{"compound": "TaSi2", "space_group": "P6222", "system": "Ge on Si's site", "method": "RPBE on r2SCAN geometries", "remark": "not checked against measurements", "Ge impurity formation energy, referenced to bulk Ge and bulk Si [eV]": 0.53}
{"compound": "tetragonal Ta4N3 (tantalum nitride)", "space_group": "I4/mmm", "system": "Ni replacing Ta, an ordered alloy, the lowest of the inequivalent sites", "method": "optB86b-vdW on r2SCAN geometries", "remark": "not checked against measurements", "Ni impurity formation energy, referenced to bulk Ni and bulk Ta [eV]": 1.54}
{"compound": "amorphous phase of SiO2", "system": "one triplet O2 molecule, at one cell's lowest site, centred 3.25 Å from the nearest atom of the undisturbed glass, closest contact O to O 3.23 Å", "method": "PBE0-D3(BJ) on r2SCAN+rVV10 geometries", "remark": "not checked against measurements; a learned potential made the glass; the search can miss sites where the gas takes an electron or reacts", "ΔE_sol (free gas → dissolved state, negative if exothermic) [eV]": -0.24}
{"compound": "organosilicate glass (SiCOH) with two methyl groups to three Si (modelled as Si27C18O45H54)", "system": "one He atom, at one cell's lowest site, centred 2.35 Å from the nearest atom of the undisturbed glass, closest contact He to H 2.47 Å", "method": "r2SCAN+rVV10", "remark": "not checked against measurements; the glass is a bond-switching model", "ΔE_sol (free gas → dissolved state, negative if exothermic) [eV]": -0.03, "zero-point energy (ZPE) contribution to the energy of solution [eV]": 0.02}
{"compound": "an extra Li atom in amorphous In2O3", "system": "charge +1, Fermi level at mid-gap, mean over cells' lowest sites", "method": "DD-PBE0 on r2SCAN geometries", "remark": "not checked against measurements; a learned potential made the glass", "E_sol (ref. free Li atom) [eV]": -5.23}
{"compound": "hexagonal Ru", "space_group": "P63/mmc", "system": "interstitial Cl atom, most stable site, Cl taken from HCl with release of H2", "method": "r2SCAN+rVV10 on rescaled r2SCAN geometries", "remark": "not checked against measurements; the small cell strains the interstitial, raising its energy", "energy of solution ΔE_sol (ZPE not included) [eV]": 7.70, "ZPE-corrected solution energy (ZPE from r2SCAN) [eV]": 7.73}
{"compound": "amorphous silicon oxycarbide with 9% C and no H (modelled as Si42C10O64)", "system": "one Kr atom, at one cell's lowest site, centred 3.48 Å from the nearest atom of the undisturbed glass, closest contact Kr to O 3.49 Å", "method": "r2SCAN+rVV10", "remark": "not checked against measurements; the glass is a bond-switching model", "ΔE_sol (free gas → dissolved state, negative if exothermic) [eV]": -0.36, "zero-point energy (ZPE) contribution to the energy of solution [eV]": 0.01}
{"compound": "tungsten interstitial in amorphous Ti35Al15N50", "system": "relaxed from the largest voids, mean over sites", "method": "DFT (r2SCAN)", "remark": "not checked against measurements; a learned potential made the glass", "solution energy relative to bulk W [eV]": 1.97}